Computed values

Fe4SnSe3S2 (C2/c) was studied in r2SCAN+rVV10, where its calculated minimum direct band gap equals 0.82 eV.
The (111) surface of WOs (Pmma) was studied in r2SCAN, where its E_vac − EF equals 4.94 eV.
Mn4Rh2Cu2N (I4/mmm) was studied in r2SCAN, where its formation enthalpy equals -0.33 eV/atom.
AgIn2SbTe2 (I-4m2) was studied in r2SCAN+rVV10, where its elastic shear modulus equals 16 GPa and its Young's modulus of elasticity equals 43 GPa.
Within r2SCAN+U, Mn2O(SO4) (I41/amd) is found to have a B0 of 110 GPa.
Within r2SCAN+rVV10, Cs2MnGaO4(OH)4 (I-4) is found to have a magnetic moment of 0.00 μ_B/atom.
Ba7Cu3Nb4O21 (R3) (double counting: following, bands: pbesol, kelvin: 600) was studied in PBEsol+DMFT at 600 K, paramagnetic, where its paramagnetic DMFT band gap equals 0.0 eV, its DFT+DMFT mass enhancement factor equals 2.22, its linear specific-heat coefficient γ (DMFT, per f.u.) equals 80.6 mJ/(mol K²), its largest long-lived local moment along one axis in paramagnetic DMFT equals 0.41 μ_B and its largest single-axis instantaneous local moment from dynamical mean-field theory equals 0.97 μ_B.
Within r2SCAN+U, MnFe3F12 (C2/c) is found to have a calculated density of 3.72 g/cc and a ΔE vs. competing phases of 14 meV per atom.
ScHf2ZrTaC5 (R3m) was studied in r2SCAN, where its magnetic moment equals 0.00 μ_B/atom.
Within r2SCAN, Y4AgGa3 (P63/mmc) is found to have a magnetic moment of 0.00 μ_B/atom.
ScBe2CN (P3m1) was studied in r2SCAN, where its formation enthalpy equals -0.96 eV/atom.
KClO3 (P3m1) was studied in r2SCAN, where its magnetic moment equals 0.00 μ_B/atom.
Ca2SnI3 (P-3m1) was studied in HSE06, where its calculated energy gap equals 1.25 eV.
Within r2SCAN, Pt4Au5P (Cmmm) is found to have a formation enthalpy of -0.14 eV/atom.
Within r2SCAN, Co3B (Pnma) is found to have a formation enthalpy of -0.11 eV/atom.
MgIn2S4 (Imma) was studied in r2SCAN, where its B0 equals 74 GPa.